According to r²SCAN, Ru₃Sc₃GeSi₂ (P6̄2m) has a V_zz at the Sc nucleus of -1.22 ×10²¹ V/m², a Sc-site field-gradient asymmetry parameter of 0.77, a magnitude of e²qQ/h at the Sc site of 6.50 MHz, a max. NQR freq. (Sc) of 1.30 MHz, a V_zz at the Ru nucleus of 9.34 ×10²¹ V/m² and a Ru-site field-gradient asymmetry parameter of 0.43.
At the r²SCAN+rVV10 level, Ba4O3 (P-43m) shows a V_zz at the Ba nucleus of 17.6 ×10²¹ V/m², a Ba-site field-gradient asymmetry parameter of 0.00, a magnitude of e²qQ/h at the Ba site of 100 MHz, a max. NQR freq. (Ba) of 50.2 MHz, a V_zz at the O nucleus of 0.70 ×10²¹ V/m² and an O-site field-gradient asymmetry parameter of 0.00.
According to r²SCAN, Ca3Zn3Al (Cmcm) has a V_zz at the Al nucleus of 1.35 ×10²¹ V/m², an Al-site field-gradient asymmetry parameter of 0.64, a magnitude of e²qQ/h at the Al site of 4.79 MHz and a max. NQR freq. (Al) of 1.34 MHz.
According to r²SCAN, Mn₃HfB₂ (P6/mmm) has a V_zz at the Hf nucleus of -5.82 ×10²¹ V/m², a Hf-site field-gradient asymmetry parameter of 0.00, a magnitude of e²qQ/h at the Hf site of 474 MHz, a max. NQR freq. (Hf) of 102 MHz, a V_zz at the Mn nucleus of -7.68 ×10²¹ V/m² and a Mn-site field-gradient asymmetry parameter of 0.48.
According to r²SCAN, Au₅Ag₂Ba₅ (C2/m) has a V_zz at the Ag nucleus of 10.4 ×10²¹ V/m² and an Ag-site field-gradient asymmetry parameter of 0.15.
According to r²SCAN, SnScCuTeSe₂ (Cmcm) has a V_zz at the Cu nucleus of 2.35 ×10²¹ V/m², a Cu-site field-gradient asymmetry parameter of 0.59, a magnitude of e²qQ/h at the Cu site of 12.5 MHz, a max. NQR freq. (Cu) of 6.62 MHz, a V_zz at the Sc nucleus of 1.22 ×10²¹ V/m² and a Sc-site field-gradient asymmetry parameter of 0.12.
According to r²SCAN+rVV10, InK₃Rb₂Br₆ (C2/m) has a V_zz at the Rb nucleus of -0.70 ×10²¹ V/m², a Rb-site field-gradient asymmetry parameter of 0.44, a magnitude of e²qQ/h at the Rb site of 2.26 MHz, a max. NQR freq. (Rb) of 1.17 MHz, a V_zz at the In nucleus of -0.57 ×10²¹ V/m² and an In-site field-gradient asymmetry parameter of 0.17.
According to r²SCAN, AlTiSc₄ (Cmmm) has a V_zz at the Ti nucleus of -2.51 ×10²¹ V/m², a Ti-site field-gradient asymmetry parameter of 0.11, a magnitude of e²qQ/h at the Ti site of 15.0 MHz, a max. NQR freq. (Ti) of 3.21 MHz, a V_zz at the Al nucleus of 0.27 ×10²¹ V/m² and an Al-site field-gradient asymmetry parameter of 0.70.